Computed values

[r2SCAN+rVV10] single Mo adatom on monolayer h-BN under 3% of biaxial tension (remark: this method missed its lab check on metal adatoms): ΔE_ads from the free atom (negative = exothermic) = -0.262 eV
[RPBE//r2SCAN+rVV10] amorphous Si₃N₄ with NH₂ and NH surface densities of 4.3 and 4.3 nm⁻², etch step (*N)Si(OH)3 + H2O(g) → *NH + Si(OH)4(g) (H2O breaking the last Si-N back bond, with a neighbouring group of the surface as the proton's relay; once the site has reacted with 2 H2O), scission of the 1.71 Å bond at the Si with starting bonds Si-O 1.63, 1.64, 1.64 Å and Si-N 1.71 Å, in-plane cell area 1.16 nm² (remark: not checked against measurements; its edge-sharing tetrahedra may be unusually reactive; one patch of a glass that a learned potential made; one site of one small amorphous model; the surface is metastable, as it has a lower form): reaction energy ΔEr (free reactants → free products) = 0.17 eV, E(adsorbed products) − E(separated reactants) = -0.22 eV
[transition-state theory on r2SCAN+rVV10] amorphous SnO2, one He atom, at one cell's bottleneck, in a ring of 4 Sn and 4 O atoms, centred 1.56 Å from the nearest atom of the undisturbed glass, closest contacts He to O 1.96 Å and He to O 2.04 Å (remark: not checked against measurements; a learned potential made the glass; uncertain by an order of magnitude or more; a real film may be far more permeable): log₁₀ gas permeability in mol·m/(m²·s·Pa), that cell, dilute limit, 25 °C = -44.3, log₁₀ gas permeability in mol·m/(m²·s·Pa), that cell, dilute limit, 200 °C = -32.9, log₁₀ gas permeability in mol·m/(m²·s·Pa), that cell, dilute limit, 400 °C = -27.1
[r²SCAN] alpha-Al₂O₃ (space group R3̄c), C–C defect pair (C_O–C_O), global-minimum configuration found for each charge state (remark: not checked against measurements): V_rel (q = 0) = 8.9 Å³
[r²SCAN] TaP (space group I4₁md), unsupported (001) film with a thickness of 0.57 nm, made, 4 atomic layers thick, inequivalent surfaces, Ta-terminated top covered by an ordered fluorine overlayer at 9 atoms nm⁻²: relaxed interlayer spacing d_1,2 (layers numbered from the top) = 0.989 Å, relaxed interlayer spacing d_2,3 (layers numbered from the top) = 1.888 Å, relaxed interlayer spacing d_3,4 (layers numbered from the top) = 0.983 Å
[B3LYP-D4/C-PCM] 2nd TS of Y-O scission in Y₂O₃ wet etching (etchant HCl, water solvent, cluster model Y(OH)F(H₂O)-OY(OH)₂(H₂O)), 3 further explicit waters, etchant at 1 mol/L, its parts already together, a path on which the metal first binds the new group; at this point: Y-O breaks: imaginary frequency magnitude = 124 cm⁻¹
[DD-PBE0 on HSE06 geometries] ferroelectric orthorhombic HfO₂, C–C defect pair (C_O–C_O), charge +1, spin 1/2, on the O site with 4 Hf at a mean 2.18 Å and the O site with 4 Hf at a mean 2.18 Å, about C1 symmetry, nucleus: Hf with 5 O at 2.03 to 2.22 Å and 2 C at 2.23 to 2.26 Å, 2.23 Å from the atom with the most spin (remark: hardly checked against measurements for such a metal; the electron may be partly the host's own; the orbital term is left out, and may be large; the isotropic part lacks core polarization): Hf-177 isotropic HFCC = -25.5 MHz, ¹⁷⁷Hf anisotropic hyperfine parameter b (A∥ = a + 2b) = 9.53 MHz
[r²SCAN] B4 ZnO, Si–vacancy defect pair (Si_Zn–v_Zn), charge 0, C1 symmetry, local vibrational mode: the 2nd highest of 5 found about its light atoms, mainly a stretch of O-Si (remark: further local modes may be missing): fraction of the mode's kinetic energy localized on the defect's Si atom = 0.44, kinetic energy distribution (KED) fraction for the most strongly contributing of 3 O atoms located 1.67 Å from the defect Si = 0.38, KE(O)/KE(mode) for O at 1.67 Å from defect Si (2nd highest ratio of 3 such atoms) = 0.11, fractional contribution to the mode's kinetic energy from the 3rd largest contributor of 3 oxygen atoms 1.67 Å from the defect's silicon = 0.03, polar angle θ of the displacement relative to c (defect Si) = 52 °
[HSE06 ΔSCF on r2SCAN+rVV10 geometries] CH₃-terminated Si(111) (one CH₃ per surface Si atom), C atom (in CF2; bonded to 2 F, and to C and Si of the surface) of reacted CF2 (turned into C2H3F2 (with CH3 from the slab, on Si)), coverage = 0.87/nm2 (remark: other products may be lower): C 1s binding energy (referenced to the vacuum level of the adsorbate-free surface, calibrated to one measured line) = 292.65 eV
[optB88-vdW//rev-vdW-DF2] reaction Ru(C2H5)Cp(CO)2* + O* → Ru(C2H5)Cp(CO)* + CO2* on Ru(0001) precovered with 7.5 O per nm², supercell area of 1.59 nm² (remark: the same calculation in rev-vdW-DF2 missed its lab check on clean surfaces' barriers; an adsorbed state may be short-lived; the barrier may be far too high, as the path may not begin at the reactant's lowest pose; the barrier may be too low, as DFT didn't follow the whole path): ΔE‡ from the separately adsorbed reactants = 1.91 eV
[RPBE-D3//r2SCAN+rVV10] SiMe2(NMe2)2 adsorbed on 4H-SiC(0001), with one H on each top Si atom, adsorbed as the whole molecule, 1.02 per square nanometre (remark: not checked against measurements): Ead (negative values indicate attraction to the surface) = -0.45 eV
[rev-vdW-DF2] magnesium cluster (n = 3) on a bare GaAs(110) substrate, prior to any reaction with the substrate (remark: the same calculation in r2SCAN+rVV10 missed its lab check; may include a change of the surface itself; the flat form isn't level): heaped or upright minus flat-lying energy difference = 1.46 eV
[HSE06] interstitial H near the interface of Si2N2O on Si(001), 0.4 Å into the amorphous Si2N2O from interface 2, bonded to 1 N at charge +1, bonded to 1 N at charge -1 (remark: one site in one model; a metastable level; the H stays a proton, with its electrons on the stack's own atoms; this method missed its lab check): ε_vert(-1→0) − EV(Si) = 0.58 eV, Franck-Condon relaxation energy in charge state 0 after the vertical transition from -1 = 0.33 eV, offset ΔQ of the potential energy minima in the configuration coordinate diagram, 0/-1 = 2.5 amu^½ Å
[LAK with a full core hole on r2SCAN geometries] amorphous ternary oxide containing gallium and zinc in a mole ratio of 1 to 5, O atom (neighbours Ga at 1.85 Å (which has 4 O), Zn at 1.97 Å (4 O), Zn at 2.01 Å (4 O), Zn at 2.03 Å (3 O); 3.35 Å from the defect) at an O vacancy (charge 0; the missing O was bonded to 4 Zn; nearest metals Zn at 1.5 Å, Zn at 1.7 Å, Zn at 2.4 Å, Zn at 2.9 Å and Zn at 3.0 Å), smeared by 1 eV, energy axis anchored to the peak position measured for ZnO (remark: not checked against measurements; a learned potential made the glass; includes a lasting rearrangement of the glass): O K-edge absorption intensity at the top of peak 1 of 2 (as a cross section) = 1.18 Mb, cross section at the 2nd of 2 maxima in the O K-edge NEXAFS = 1.13 Mb
[HSE06 on r2SCAN geometries] amorphous ternary oxide containing indium and zinc in a mole ratio of 1 to 2, In atom (bonded to 6 O; 3.29 Å from the defect) at an O vacancy holding one H (charge +1; as H on metal; the missing O was bonded to 2 In and 2 Zn; nearest metals Zn at 1.9 Å, In at 2.0 Å, Zn at 2.3 Å, In at 2.4 Å and Zn at 3.3 Å) (remark: such values missed their lab check, which had only other elements; a learned potential made the glass): ¹¹⁵In C_Q = 147 MHz
[LAK on r2SCAN geometries] amorphous ternary oxide containing indium and zinc in a mole ratio of 5 to 1, O atom (neighbours In at 2.05 Å (which has 5 O), In at 2.16 Å (5 O), Zn at 2.16 Å (5 O), Zn at 2.30 Å (4 O); 2.85 Å from the defect) at an O vacancy holding one H (charge +1; as H on metal; the missing O was bonded to 2 In and 1 Zn; nearest metals Zn at 1.9 Å, In at 2.2 Å, In at 2.5 Å, Zn at 3.2 Å and In at 3.2 Å) (remark: such values missed their lab check; a learned potential made the glass): ¹⁷O quadrupole coupling C_Q (eQV_zz/h) = 3.03 MHz, ηQ = 0.78